Simulation summary

Calculations on an O atom (bonded to 2 Ga and 1 Zn; 3.11 Å from the defect) at an O vacancy (charge 0; the missing O was bonded to 2 In, 1 Ga and 1 Zn; nearest metals Ga at 1.5 Å, Zn at 2.2 Å, In at 2.3 Å, In at 2.8 Å and Ga at 3.3 Å) in amorphous InGaZnO4 (cooled at 270 K/ps) with DFT (r2SCAN) (remark: such values missed their lab check; a learned potential made the glass) yield a C_Q(¹⁷O) of 5.08 MHz and an EFG asymmetry parameter η of 0.45.